Simulation summary

compound & space group & system & theory & result \\
\hline
Al₂Y & I4/mmm & in the Mg₂Y lattice & r2SCAN & D(E) averaged from about 0.2 eV below to about 0.2 eV above EF 0.865 states/eV per atom; avg. Fermi velocity vF 5.417 10⁵ m/s; unscreened plasma energy averaged over polarisation directions 6.041 eV; unscreened plasma energy in the basal plane 6.686 eV; unscreened plasma frequency along c 4.481 eV; ρ × λ (directional average) 10.59 10⁻¹⁶ Ω m² \\
TiNbMn₂ & P4/mmm & - & rev-vdW-DF2 & D(E) averaged from about 0.2 eV below to about 0.2 eV above EF 0.775 states/eV per atom; avg. Fermi velocity vF 3.707 10⁵ m/s; spin polarisation of the electronic states near the Fermi level -12.13 %; maximum local spin moment 0.288 Bohr magnetons \\
Zr₂S & P6₃/mmc & - & SCAN & D(E) averaged from about 0.2 eV below to about 0.2 eV above EF 0.391 states/eV per atom \\
Cr₃Ga & Fm3̄m & - & AM05+SOC & D(E) averaged from about 0.2 eV below to about 0.2 eV above EF 0.536 states/eV per atom; maximum local spin moment 1.919 Bohr magnetons; maximum absolute local orbital moment 0.008 Bohr magnetons \\